Calculated properties

Calculations on the (112̄) Sr₂WO₅ surface (space group C2/c, No. 15) (outermost layer O, subsurface 2 O, 2 O and 2 Sr) with DFT-r2SCAN yield a surface energy per unit area of 0.54 J/m^2.

Calculations on the (101̄0) WNiP surface (space group P6̄2m, No. 189) (outermost layer half a layer of WNiP, subsurface Ni) with DFT-r2SCAN yield a surface energy per unit area of 2.21 J/m^2.

Calculations on the (001) surface of CaMg4Au (space group Pmma) (ending in Ca over 2 Mg) with DFT-r2SCAN yield a surface energy per unit area of 0.74 J/m^2.

Calculations on the (101̄) Sr₂CoMoO₆ surface (space group P1̄, No. 2) (outermost layer half a layer of Co, subsurface SrO₂) with r2SCAN+U yield a surface energy per unit area of 1.14 J/m^2.

Calculations on the (101̄2) BaMgNiF₆ surface (space group P3̄1c, No. 163) (outermost layer 4 F, subsurface MgNi) with r2SCAN+U yield a surface energy per unit area of 0.53 J/m^2.

With r2SCAN+rVV10, we obtain for the (001) surface of Nb2SiTe4 (space group P21/c) (ending in 2 Te over Nb2Si) a surface energy per unit area of 0.18 J/m^2.

Calculations on the (101) NiGa₅ surface (space group I4/mcm, No. 140) (outermost layer half a layer of Ga, subsurface Ga, Ni, Ga, 3 Ga and Ga) with DFT-r2SCAN yield a surface energy per unit area of 0.89 J/m^2.

With r2SCAN+U, we obtain for the (111̄) Cu₂CoSiO₅ surface (space group C2/m, No. 12) (outermost layer half a layer of Cu, subsurface Cu and O) a surface energy per unit area of 1.17 J/m^2.

Calculations on the (100) surface of Ti3Pd5 (space group P4/mmm) (ending in half a plane of Ti2Pd2 over TiPd3) with DFT-r2SCAN yield a surface energy per unit area of 2.24 J/m^2.

Calculations on the (100) surface of PrRuSn (space group Pnma) (ending in Pr over Ru) with DFT-r2SCAN yield a surface energy per unit area of 1.28 J/m^2.

Calculations on the (001) CdZnSe₂ surface (space group P4̄m2, No. 115) (outermost layer half a layer of Zn, subsurface Se) with r2SCAN+rVV10 yield a surface energy per unit area of 0.61 J/m^2.

With r2SCAN+U, we obtain for the (010) Sr₂Co(PO₄)₂ surface (space group P2₁/c, No. 14) (outermost layer Sr, subsurface O) a surface energy per unit area of 0.63 J/m^2.

Calculations on the (001) Sr₃Al₂Sn₂ surface (space group Immm, No. 71) (outermost layer Sr, subsurface Sn) with DFT-r2SCAN yield a surface energy per unit area of 0.40 J/m^2.

Calculations on the (10-11) surface of AgMo6S8 (space group R-3) (ending in half a plane of Ag over S) with DFT-r2SCAN yield a surface energy per unit area of 0.49 J/m^2.

With DFT-r2SCAN, we obtain for the (100) arsenopyrite-type rhodium diantimonide surface (outermost layer Sb, subsurface Rh) a surface energy per unit area of 0.92 J/m^2.

Calculations on the (111) surface plane of Ni₂FeO₂(BO₃) (space group Pbam, No. 55) (outermost layer FeO (out of FeO₂B), subsurface O, OB (out of FeO₂B) and Ni₂O₄) with r2SCAN+U yield a surface energy per unit area of 1.36 J/m^2.